Within r2SCAN+rVV10, a surface Mo atom (bonded to 10 Mo, and to 2 C of the adsorbate; 0.1 Å above the adsorbate-free surface's top heavy atom) beside intact adsorbed C2H4 on bare Mo(110) (coverage 0.89 per nm²) (remark: at best metastable, as a reacted form is lower) is found to have a lower end of the Mo–Mo bond-length range of 2.68 Å, a maximum bond distance r_max(Mo–Mo) of 3.17 Å, a closest Mo–C contact distance to the adsorbate of 2.18 Å and a maximum Mo–C bond distance to the adsorbate of 2.41 Å.